Simulation summary

O vacancy with added H near the interface of amorphous SiO2 on β-Ga2O3(-201), 1.0 Å into the β-Ga2O3 from interface 1
functional: HSE
remark: one site in one model; a nearby site is lower; a lower state of another sort isn't counted; the passivant doesn't stay bonded at the defect; includes a wider rearrangement of the stack; its depth differs with its charge; not checked against measurements
binding energy (positive if bound) relative to a free H atom (Fermi level at the VBM of β-Ga2O3): 6.55 eV
binding energy (positive if bound) relative to a free H atom (Fermi level at mid-gap of β-Ga2O3): 4.46 eV

clean (-111) surface of ZrO2 in the monoclinic phase, band of the Hf-O stretch of O bonded to Hf and two Zr (mixed with the skeletal bend at Zr bonded to seven O; one mode per cell) at the reacting site after the step HfCl4 → HfCl3* + Cl*, 1.3 nm² cell
functional: GGA-PBEsol
remark: such values missed their lab check in r2SCAN+rVV10; the product may have lower forms
harmonic vibrational wavenumber ν̃: 662 cm^-1

cubic BeTe (No. 216), in shear on (111) along [-1-12], other stresses relaxed
functional: r²SCAN
energy increase ΔE relative to the unsheared crystal at 21% shear strain: 127.7 meV/atom
energy increase ΔE relative to the unsheared crystal at 24.5% shear strain: 174.3 meV/atom
energy increase ΔE relative to the unsheared crystal at 28% shear strain: 226.1 meV/atom
energy increase ΔE relative to the unsheared crystal at 29.8% shear strain: 253.0 meV/atom
energy increase ΔE relative to the unsheared crystal at 30.6% shear strain: 266.4 meV/atom
energy increase ΔE relative to the unsheared crystal at 31.5% shear strain: 278.9 meV/atom

monoclinic HfO2 (P21/c), vacancy of Hf next to a vacancy of O, on the O site with 3 Hf neighbours at a mean 2.08 Å, net spin 2 μB at charge +2 and 1 μB at charge +1
functional: HISS
remark: such values missed their lab check
Franck–Condon shift dFC in charge state +2, from the geometry of charge state +1: 1.38 eV
SHR in charge state +2, from the geometry of charge state +1: 40
effective harmonic phonon energy of the q = +2 potential energy curve in the +2/+1 configuration coordinate diagram: 30 meV
Franck–Condon shift dFC in charge state +1, from the geometry of charge state +2: 1.60 eV
SHR in charge state +1, from the geometry of charge state +2: 42
effective harmonic phonon energy of the q = +1 potential energy curve in the +2/+1 configuration coordinate diagram: 34 meV

α-Al2O3, La atom occupying an Al lattice site complexed with a C atom occupying an Al lattice site, charge 0, spin 1/2, about C1 symmetry, nucleus: La with 10 O at 2.11 to 2.97 Å, part of the defect, 3.17 Å from the atom with the most spin
functional: HSE
remark: the isotropic part lacks core polarization
smallest-magnitude principal value of the HFC tensor A(¹³⁹La): 2.26 MHz
lanthanum-139 principal hyperfine constant A2 (second largest in magnitude): 2.89 MHz
largest-magnitude principal value of the HFC tensor A(¹³⁹La): 7.91 MHz

cubic CoSi2 (No. 225), F trapped at a vacancy of Co
functional: RPBE on rescaled r²SCAN geometries
remark: not checked against measurements
common logarithm of the vacancy content per matrix atom that puts half of the F in F–vacancy complexes at 100 °C: -15.8
common logarithm of the vacancy content per matrix atom that puts half of the F in F–vacancy complexes at 400 °C: -8.8
common logarithm of the vacancy content per matrix atom that puts half of the F in F–vacancy complexes at 800 °C: -5.5

Sn substituting for Ga, with H added, near the a-Al2O3/a-InGaZnO4 interface, 2.5 Å into the amorphous InGaZnO4 from interface 2
functional: HSE
remark: one site in one model; one charge is only metastable; the glass itself may hold the carrier; includes a wider rearrangement of the stack; this method missed its lab check
thermodynamic transition level ε(+2/0) relative to the valence band maximum of amorphous InGaZnO4: 2.82 eV

clean rutile TiO2(110) slab, ordered monolayer of the sulfonic acid C12H26O3S (R-SO3H → RSO3* + H*, R = dodecyl, H* on a surface anion), 2.61 molecules per nm², 1 per cell
functional: r²SCAN+rVV10 on rev-vdW-DF2 geometries
remark: this kind of calculation missed its lab check; sensitive to the slab's thickness; such changes were mostly too negative
ΔWF upon coating (vacuum-level offset, band bending not included): -0.68 eV

Mg-doped BAs (F-43m, 5.7×10²⁰ cm⁻³, 1.56% of B sites substituted), periodic array of neutral dopants, at the undoped r2SCAN lattice, no spin-orbit coupling
functional: LAK on r²SCAN geometries
remark: not checked against measurements
number of delocalised holes introduced per dopant: 1

one Se atom on a suspended h-BN monolayer with a N-centred tetravacancy (the N and its three nearest neighbours removed)
functional: r²SCAN+rVV10
remark: not checked against measurements; roughly relaxed, and needn't be a minimum or a saddle
E_rel at the neck of the widest channel, free-atom reference: -3.24 eV

4H-SiC(0001), with one OH on each top Si atom, ordered monolayer of the aminosilane C16H21NSi (O-H* + R-SiMe2(NMe2) → O-SiMe2R* + HNMe2, R = biphenyl-4-yl), 3.05 molecules per nm², 2 per cell
functional: rev-vdW-DF2
remark: on the hexagonally stacked one of this polytype's two terraces
average number of bonds to the surface: 1 per molecule
mean d(Si_mol–O_surf): 1.69 Å

bare Ru(0001), band of the wag of CH2 bonded to C and Ru (one mode per cell) at the reacting site after the step Pt(MeCp)Me3 → C9H15Pt* + H* (Pt(MeCp)Me3 dissociates at a C-H bond of the ring's methyl), 1.0 nm² cell
functional: r²SCAN+rVV10
remark: the product may have lower forms
relative weight of the specified vibration in the band: 78 %

the reaction SiH2Cl2* → SiH2Cl* + Cl* on Si-terminated NbSi2(10-12) precovered with 3.9 N(CH3)2 per nm², 1.53 nm² cell
functional: harmonic transition-state theory on RPBE//rev-vdW-DF2
remark: the barrier may be far too high, as the path may not begin at the reactant's lowest pose; the layer rearranges into a higher form than its reference, and a lower one may exist; getting through the layer probably has a higher barrier; the saddle is mainly another motion than the bond's breaking; further bonds break past the saddle
log10 of the reactive sticking coefficient at 300 °C, neglecting site blocking by the layer: -16.5

V_Si near the nitrided SiO2/4H-SiC interface on the polar faces, 5.8 Å into the 4H-SiC from interface 1, the Si face, (0001), of 4H-SiC against nitrided SiO2, at a site bonded to 4 C, Fermi level at the VBM of 4H-SiC, against Si
functional: HISS
remark: one site in one model; the defect moves or rebonds away from this site; not checked against measurements
formation energy, charge state +2: 3.40 eV
formation energy, charge state 0: 7.20 eV

In-Zn-O in the amorphous phase (In:Zn at. ratio 1:2), O atom (bonded to 1 In and 3 Zn; 3.30 Å from the defect) at an O vacancy (charge +2; the missing O was bonded to 2 In and 2 Zn; nearest metals Zn at 1.9 Å, In at 1.9 Å, Zn at 2.0 Å, In at 2.5 Å and Zn at 3.0 Å)
functional: HSE06 on r²SCAN geometries
remark: such values missed their lab check; a learned potential made the glass
nuclear quadrupole coupling constant C_Q of ¹⁷O: 2.23 MHz

Ti at the CSL interface of Ru(0001) with two graphene layers, substituting for Ru 3.3 Å from the interface plane, one solute atom per 0.82 nm², matched at 13:16 surface cells, rotated by 13.9°, graphene strained by -1% and -1%
functional: r²SCAN+rVV10
remark: not checked against measurements; an idealized interface, with no sites tried inside the graphene
segregation energy relative to a substitutional site in bulk Ru (negative = favorable segregation): -0.44 eV

amorphous Ga-Zn oxide (Ga:Zn = 1:5), Zn atom (bonded to 4 O; to 3 O without the defect; 3.49 Å from the defect) at an O vacancy (charge 0; the missing O was bonded to 2 Ga and 1 Zn; nearest metals Ga at 1.6 Å, Ga at 1.8 Å, Zn at 2.5 Å, Zn at 3.0 Å and Zn at 3.4 Å)
functional: r²SCAN
remark: such values missed their lab check; a learned potential made the glass; the sign means little, as η is near 1
zinc-67 quadrupolar coupling C_Q: 39.6 MHz
EFG tensor asymmetry: 0.95

free-standing (110) slab of nonpolar orthorhombic (Pbcn) Hf0.5Zr0.5O2 with 4 cation layers, indexed on a 5.0 × 5.7 × 5.2 Å cell, Hf and Zr in alternate planes, with 3 H2O taken up on each face per 39 Å² cell
functional: r²SCAN+rVV10
remark: not checked against measurements; it may have no barrier to the lower form; some molecules are loosely bound and turn easily; sensitive to the arrangement of H; only metastable
interlayer spacing between cation layers 1 and 2 (numbered from the surface with the higher vacuum level): 3.729 Å
interlayer spacing between cation layers 2 and 3 (numbered from the surface with the higher vacuum level): 3.742 Å
interlayer spacing between cation layers 3 and 4 (numbered from the surface with the higher vacuum level): 3.729 Å

α-cristobalite SiO2(101) with 4.9 single silanols per nm², reaction Si-O-H* + SiCl4 → Si-O-SiCl3* + HCl (next cycle's ligand exchange; following O-H* + SiCl4 → O-SiCl3* + HCl and then O-SiCl3* + H2O → O-SiCl2(OH)* + HCl and then O-SiCl2(OH)* + H2O → O-SiCl(OH)2* + HCl and then O-SiCl(OH)2* + H2O → O-Si(OH)3* + HCl; the grafted Si is bonded to one O of the surface), 1.63 nm² cell
functional: transition-state theory on RPBE//r²SCAN+rVV10
remark: r2SCAN+rVV10 missed its lab check on barriers; a higher saddle may lie on the way
common logarithm of the reaction rate in s⁻¹ per open site under 1 Torr of reactant gas at 100 °C: -15.9
common logarithm of the reaction rate in s⁻¹ per open site under 1 Torr of reactant gas at 200 °C: -12.4
common logarithm of the reaction rate in s⁻¹ per open site under 1 Torr of reactant gas at 300 °C: -10.0
common logarithm of the reaction rate in s⁻¹ per open site under 1 Torr of reactant gas at 400 °C: -8.4

gaseous LaCl2(NHMe), name: dichloro(methylamido)lanthanum
functional: G0W0@ωB97X-D3(BJ)//ωB97X-D3(BJ)
remark: not checked against measurements
negative of the energy of occupied level 7 relative to vacuum, counted from the highest, degenerate levels grouped: 11.8 eV
negative of the energy of occupied level 8 relative to vacuum, counted from the highest, degenerate levels grouped: 14.3 eV
negative of the energy of occupied level 9 relative to vacuum, counted from the highest, degenerate levels grouped: 15.1 eV
negative of the energy of occupied level 10 relative to vacuum, counted from the highest, degenerate levels grouped: 16.0 eV
negative of the energy of occupied level 11 relative to vacuum, counted from the highest, degenerate levels grouped: 21.5 eV
negative of the energy of occupied level 12 relative to vacuum, counted from the highest, degenerate levels grouped: 22.9 eV

Si diffusion along the Σ11 (113)[1-10] symmetric tilt grain boundary in fcc Ir
functional: RPBE
remark: the same calculation in r2SCAN missed its lab check
Arrhenius activation energy for diffusion along [1-10], including any point-defect formation term: 2.50 eV
Arrhenius activation energy for diffusion along [33-2], including any point-defect formation term: 2.97 eV
change in diffusion activation energy from bulk to boundary (direction of lowest activation energy): -0.48 eV
activation energy in the easiest direction minus the bulk value, plus the segregation energy: -1.00 eV

a-MgSiO3, one Kr atom, at one cell's lowest site, centred 2.3 Å from the nearest atom of the undisturbed glass, closest contact Kr to O 2.71 Å
functional: rev-vdW-DF2 on r²SCAN+rVV10 geometries
remark: not checked against measurements; a learned potential made the glass
E_sol (vs. free gas, < 0 if bound): 1.28 eV

amorphous Si3N4 slab bearing 4.3 NH2 and 4.3 NH per square nanometer of surface, band of the Si-N stretch of NH2 bonded to Si (2 modes per cell) at the reacting site after the step N-H* + Hf(NMe2)4 → N-Hf(NMe2)3* + HNMe2, 1.2 nm² cell
functional: GGA-PBEsol
remark: not checked against measurements; one small patch, and a learned potential made the glass; the product may have lower forms
integrated IR absorption intensity per cell, polarised along the surface normal: 25 km/mol

cubic RuSi (No. 221), vanadium interstitial
functional: r²SCAN
remark: not checked against measurements; the lone guest isn't fully relaxed; it pushes an atom of Si off its site
heat of solution of V from bulk vanadium: 6.52 eV

Ge(110):H (1 H per top Ge), etch step (*Ge)(*GeH)2GeF + HF(g) + H2O(g) → (*GeH)2GeF2 + *GeH + H2O(g) (HF breaking the Ge-Ge back bond, with H2O as the proton's relay), 1.36 nm² cell
functional: rev-vdW-DF2//r²SCAN+rVV10
remark: not checked against measurements
coadsorption energy E_coads of both reactant molecules (negative = bound): -0.89 eV
energy of the separated products relative to the separated reactants: 0.00 eV
energy of reaction from infinitely separated reactants to surface-bound products prior to desorption: -0.07 eV
desorption energy E_des of the volatile product: 0.07 eV

the reactant complex of the gas-phase ligand exchange RhHCl2 + BH3 → RhH2Cl + BH2Cl, triplet
functional: ωB97M-V//ωB97X-D3(BJ)
remark: not checked against measurements
enthalpy change from the free reactants at 298 K: -65.4 kJ/mol

beta-Ga2O3 (No. 12), Nb atom occupying a Ga lattice site, on the Ga site with 6 O neighbours at a mean 2.00 Å, net spin 0 μB at charge +2 and 1 μB at charge +1
functional: HSE06 + one-dimensional multiphonon theory
remark: from an extrapolated curve; other routes probably dominate; such values missed their lab check badly, and real capture can be far faster
direct nonradiative multiphonon electron capture cross section at T = 300 K, initial charge state +2: 8.5e-15 cm²
direct nonradiative multiphonon electron capture cross section at T = 150 K, initial charge state +2: 1.8e-14 cm²
direct nonradiative multiphonon electron capture cross section at T = 450 K, initial charge state +2: 5.1e-15 cm²
electron trapping coefficient at 300 K via direct multiphonon emission, trap charge state +2 prior to capture: 1.9e-07 cm³/s
apparent activation energy for thermally activated electron capture, from σn(T) near 300 K, capture at charge +2: -0.03 eV

gaseous Ru(vtms)(CO)4⁺, doublet, cation of: tetracarbonyl(vinyltrimethylsilane)ruthenium
functional: ωB97X-D3(BJ)
Hirshfeld charge on Ru: 0.34 e
Hirshfeld charge on the vinyltrimethylsilane ligand: 0.26 e
minimum Hirshfeld charge on a single CO ligand: 0.09 e
max. signed Hirshfeld charge on one CO ligand: 0.12 e
Hirshfeld spin density on Ru: 0.61
Hirshfeld spin population on the vinyltrimethylsilane ligand: 0.13

SiCl4 adsorbed on Si-terminated C54-TiSi2(111) precovered with 3.3 (Cp) per nm², 1.82 nm² cell
functional: r²SCAN+rVV10//rev-vdW-DF2
remark: the same calculation in rev-vdW-DF2 missed its lab check on clean surfaces; the clean surface's cell may differ in width
ΔΔE_ads vs. clean surface (positive = weaker binding): -0.05 eV

diamond cubic Si (No. 227), Cr interstitial complexed with Au on a lattice site, charge +1, spin 1, about C3v symmetry, nucleus: Si with 3 Si at 2.33 Å and 1 Au at 2.36 Å, 4.95 Å from the atom with the most spin
functional: PBEsol on HSE06 geometries
remark: may be spin-contaminated
Voronoi spin population of the atom: -0.101 electrons

O vacancy with one H inside, in amorphous InSiO (cation ratio In:Si = 14:1)
functional: HISS
remark: a learned potential made the glass; not checked against measurements; in r2SCAN it would probably ionise first at some sites
SD over sites of the lowest one-hop barrier from H on a metal to a hydroxyl, charge state +1: 0.25 eV
σ(Ea,min) over sites for a single metal-to-metal H hop, q = +1: 0.34 eV

SiCO glass without hydrogen (carbon content 9 at.%, represented by Si42C10O64), reaction Si-C + H2S → Si-SH + H-C of one molecule with one Si-C bond, at one 2.05 Å bond picked for a low transition state, with the attacked Si bonded to 2 O and 2 C, and the leaving C to 4 Si at angles of 100°, 101° and 113° to the bond, before the molecule comes
functional: r²SCAN+rVV10
remark: the glass is a bond-switching model
partial charge of the attacked silicon from Bader analysis: 2.95 e
Bader charge q(C) of the leaving atom: -2.66 e